crystal & symmetry & case & method & remark & result \\
\hline
RaSb2O6 & P-31m & (10-11) surface, 11.0 Å film & DFT-PBEsol & doubtful: the cell isn't fully relaxed & theoretical band gap 2.31 eV \\
PdAu2In & I-4m2 & - & r2SCAN+SOC & - & density of states within about 0.4 eV of the Fermi level 0.341 states/eV per atom \\
LaCuO3 & P21/c & (001) surface, 12.5 Å film & DFT-PBEsol & - & surface energy 0.83 J/m2 \\
β-Ti$_{3}$Au & - & Zr$_{\mathrm{Au}}$, 25% Zr substitution & rSCAN & - & density of states within about 0.4 eV of the Fermi level 1.223 states/eV per atom \\
ZrHgS2 & R-3m & - & HSE12s & - & theoretical smallest direct gap 0.713 eV \\
rhombohedral BiFeO$_{3}$ & R3c, No. 161 & Re$_{\mathrm{Fe}}$, substitution level 1/8 & r2SCAN+rVV10 & - & substitution energy 1.69 eV \\
WZ GaAs & - & Ca$_{\mathrm{Ga}}$, substitution level 1/18 & DFT (r2SCAN) & doubtful & net spin moment of the cell 0.250 μB; largest spin moment on one atom 0.023 μB \\
W$_{3}$S$_{4}$Te$_{2}$ & Cm, No. 8 & 2D slab, 1 monolayer & HLE16 & doubtful & ionization energy 5.77 eV \\
CuNb$_{2}$Se$_{6}$ & C2/m, No. 12 & 2D slab, 1 monolayer & HSE06+D3(BJ) & doubtful: it includes the strain energy of another functional's geometry & formation energy -0.48 eV/atom \\
Co$_{3}$B$_{2}$O$_{6}$ & Pnnm, No. 58 & Al$_{\mathrm{Co}}$ (site 1 of 2), substitution level 1/12 & hybrid DFT (HSE06) & not the ground state & substitution energy -1.83 eV \\
Ti5As2S & Pbam & O substituting for S, 1 in 4 & DFT (r2SCAN) & - & substitution energy -1.83 eV \\
HfZrSnS$_{6}$ & - & Ti$_{\mathrm{Sn}}$ in a sheet, substitution level 1/4 & HSEsol & - & electron affinity 5.57 eV \\
BaPt$_{3}$ & R$\bar{3}$m, No. 166 & (10$\bar{1}$0)-oriented surface, d$_{slab}$ = 7.9 Å & DFT (LDA) & doubtful & density of states within about 0.2 eV of the Fermi level 0.832 states/eV per atom \\
Ta$_{6}$W$_{5}$Al & C2/m, No. 12 & Cr$_{\mathrm{W}}$ (site 3 of 3), substitution level 1/10 & hybrid DFT (HSE06) & - & density of states within about 0.4 eV of the Fermi level 0.577 states/eV per atom \\
Ru$_{2}$CoNi & R$\bar{3}$m, No. 166 & - & DFT-PBEsol & - & net magnetic moment 0.26 μB/atom \\
TaRu$_{5}$Si$_{4}$ & P4/mmm, No. 123 & (110)-oriented surface, d$_{slab}$ = 4.1 Å & DFT-PBEsol & - & work function 4.82 eV \\
ordered Ba$_{0.5}$Sr$_{0.5}$LaNiO$_{4}$ & Amm2, No. 38 & - & r2SCAN-L & - & density of states within about 0.4 eV of the Fermi level 0.171 states/eV per atom \\
K$_{2}$Li$_{2}$ThS$_{4}$ & C2/m, No. 12 & (010)-oriented surface, d$_{slab}$ = 8.2 Å & hybrid DFT (HSE06) & - & surface energy 0.72 J/m2 \\
MoNi$_{2}$Si$_{3}$ & Pmc2$_{1}$, No. 26 & substitutional vanadium impurity at the Mo site, substitution level 1/4 & DFT-PBEsol & - & density of states within about 0.4 eV of the Fermi level 0.289 states/eV per atom \\
Ca$_{2}$RuPt$_{3}$Si$_{4}$ & P$\bar{4}$m2, No. 115 & V$_{\mathrm{Pt}}^{0}$ (4-fold site), 40-atom supercell, elemental reference states & hybrid DFT (HSE06) & doubtful: it includes the strain energy of another functional's geometry & formation energy 3.96 eV \\
ordered In$_{0.75}$Ga$_{0.25}$S & P2/m, No. 10 & Se$_{\mathrm{S}}$ (site 1 of 4), substitution level 1/16 & DD-RSH-CAM & - & theoretical widest gap near the Fermi level 2.425 eV; theoretical gap between filled and empty levels 2.425 eV \\
HfNi2B2 & I4/mmm & neutral Ni vacancy, 25-atom cell & hybrid DFT (HSE06) & - & density of states within about 0.4 eV of the Fermi level 0.344 states/eV per atom \\
BiVO$_{4}$ & Pbcn, No. 60 & - & rMS-RPBEl & - & theoretical smallest direct gap 2.908 eV \\
NbIr$_{5}$Ga$_{4}$ & P4/mmm, No. 123 & - & r2SCAN+D3(BJ)+SOC & doubtful: it includes the strain energy of another functional's geometry & formation energy -0.50 eV/atom \\